Computed values

formula, case, functional, remark, result
Al(C2H5)3Cl(a) → Al(C2H5)2Cl(a) + C2H5(a) at the Al-terminated Al3Ti(110) surface, -, optB88-vdW//rev-vdW-DF2, "the same calculation in rev-vdW-DF2 missed its lab check; an earlier saddle may be higher; only an estimate, as no saddle converged; further bonds break past the saddle", transition-state energy relative to the adsorbed reactant 0.26 eV
decomposition of adsorbed Al(CH3)Cl2 to adsorbed AlCl2 and adsorbed CH3 on the Mo(111) surface, -, RPBE//rev-vdW-DF2, -, transition-state energy relative to the adsorbed reactant 0.65 eV; transition-state energy referenced to the vapor-phase reactant -1.78 eV
a-In–Ga–Zn–O with cation ratio In:Ga:Zn = 3:1:1, "O atom (neighbours Ga at 1.87 Å (which has 4 O), Ga at 1.91 Å (4 O), In at 2.22 Å (6 O), In at 2.46 Å (6 O); 2.22 Å from the defect) at an O vacancy (charge +2; the missing O was bonded to 1 In and 2 Ga; nearest metals Ga at 2.0 Å, In at 2.1 Å, Ga at 2.3 Å, Zn at 2.7 Å and In at 3.4 Å), broadening = 1 eV, energy calibrated to expt. ZnO peak", r2SCAN with a full core hole, such values missed their lab check; a learned potential made the glass, photon energy at which the O K-edge absorption cross section first reaches 0.25 Mb 532.68 eV; O K-edge XAS centroid (528–548 eV) 538.36 eV; O K-edge XANES peak energy (peak 1 of 2) 535.0 eV; O K-edge absorption peak energy (2nd of 2 peaks) 538.7 eV
amorphous TiO2 with 4.1 OH per 100 Å² of surface, "MoOCl4 adsorbed, lateral cell area 1.46 nm², under 10 Pa of gas", transition-state theory on ωB97M-V//r2SCAN+rVV10, not checked against measurements; one patch of a glass that a learned potential made, "common logarithm of the fraction of sites occupied by the intact molecule at equilibrium at 250 °C, disregarding reactions -2.5"